Computed values

Crystal	Space group	System	Functional	Remark	Result
EuGe2-type barium disilicide(10-11) slab	-	11.6 Å thick film	rMS-RPBEl	doubtful: it includes the strain energy of another functional's geometry	surface energy 0.4 J/m²
rubidium tin trichloride (RbSnCl3)	Amm2	(010) face, 15.2 Å thick film	MS0	doubtful: the cells may differ in a second way, such as a distortion that only some of them made, so their differences needn't come from the stated change	ionization energy 5.3 eV
Co5Ir3Ni2	P3m1	-	PBEsol	-	lattice constant a 2.599 Å; lattice constant c 20.23 Å
Cr2Te4Zn	Fd-3m	neutral Zn-on-Cr antisite, cell size N_atoms = 28	r2SCAN+rVV10	-	density of states within about 0.4 eV of the Fermi level 0.229 states/eV per atom; spin polarisation near the Fermi level 36.33 %; net spin moment of the cell 20.31 μB; largest spin moment on one atom 3.248 μB
AlIn2N4Sc(100) slab	I-4	7.2 Å thick film	PBEsol	-	work function 5.4 eV
In3Mg2Pd4	P-3m1	-	r²SCAN	-	density of states within about 0.4 eV of the Fermi level 0.354 states/eV per atom
Ga2Mg3Rh(010) slab	Immm	8.8 Å thick film	BEEF-vdW	-	work function 4.3 eV
A15 CoV3	-	substitutional Ge on the Co site, substituted fraction x = 1/8	HSE06	-	substitution energy -0.7 eV
zirconium(IV) nitride (Zr3N4)	R-3m	-	r²SCAN	-	lattice constant a 3.432 Å; lattice constant c 25.36 Å
AuCu5(010) slab	Cmmm	11.0 Å thick film	r²SCAN	doubtful	density of states within about 0.2 eV of the Fermi level 0.274 states/eV per atom
GePdSc	P31m	substitutional Pb on the Ge site (next to 6 Pd and 3 Sc), substituted fraction x = 1/9	HSE06	-	density of states within about 0.4 eV of the Fermi level 0.396 states/eV per atom
FeNb8(010) slab	Fmmm	9.7 Å thick film	HSE06	doubtful: it includes the strain energy of another functional's geometry	surface energy 2.4 J/m²
Mo8TaTi3	Immm	-	BEEF-vdW	-	density of states within about 0.4 eV of the Fermi level 0.776 states/eV per atom
AlLa6Sb2	-	(10-10)-oriented slab, around 7 Å in thickness, indices relative to the ordered structure's axes, outermost La exchanged for Y	r²SCAN	-	work function 3.0 eV
CuGaZr	Pnma	substitutional Li on the Cu site, substituted fraction x = 1/8	r²SCAN	-	substitution energy 0.5 eV
AgCuO2(001) slab	P2_1/c	7.2 Å thick film	r²SCAN	-	surface energy 1.2 J/m²
MoTa5W2	P4/mmm	-	RPA@r2SCAN	-	energy of mixing from WMo3 and WTa3 in the Fm-3m structure -40.46 meV/atom
Fe4NiPt5	P4/mmm	substitutional Mn on the Pt site (site 3 of 3), 10% Mn substitution	MS-PBEl	-	density of states within about 0.4 eV of the Fermi level 0.795 states/eV per atom; spin polarisation near the Fermi level -50.96 %; net spin moment of the cell 33.19 μB; largest spin moment on one atom 3.771 μB
Al3FeZr2	R-3m	-	r²SCAN	-	lattice constant a 5.277 Å; lattice constant c 12.68 Å
MnPt2Cu6	C2/m	(100) surface, 10.5 Å film	HSE06	not the ground state	magnetic moment 0.5 μB per atom
In4SbTe3(100) slab	I4/mmm	6.1 Å thick film	HSE06	-	work function 4.5 eV
Pd5Al3	Pbam	Li substituting for Al (8-fold site), 1 in 12	PBEsol	-	substitution energy 0.8 eV
CdTe2Zn	P1	substitutional Al on the Zn site (site 1 of 3), substituted fraction x = 1/6	r2SCAN+SOC	doubtful: it includes the strain energy of another functional's geometry	substitution energy 1.2 eV
AgCu3Hf3In4Mg4Zr	R3m	-	r²SCAN	-	energy of mixing from Mg4Hf4Cu3AgIn4 and Mg4Zr4Cu3AgIn4 in the P-43m structure -1.28 meV/atom